DFT results

Crystal; Symmetry; Theory; States at the Fermi level [per eV per atom]
tetragonal ordered AmZr0.5Ti0.5O3; I4/m; r2SCAN+U; 0.081
cubic Mg4Pt7Ge6; Im-3m; DFT-r2SCAN; 0.24
orthorhombic FePtO4; Cmmm; r2SCAN+U; 0.41
rhombohedral Ca2Pt3Ga; R-3m; DFT-r2SCAN; 0.38
monoclinic YSc2ZrAs4; P2/m; DFT-r2SCAN; 0.23
HfTa5; Cmmm; DFT-r2SCAN; 1.47
rhombohedral Ti4NbC3N2; R-3m; DFT-r2SCAN; 0.29
hexagonal Y3Mg3Pd2Ag; P-62m; DFT-r2SCAN; 0.80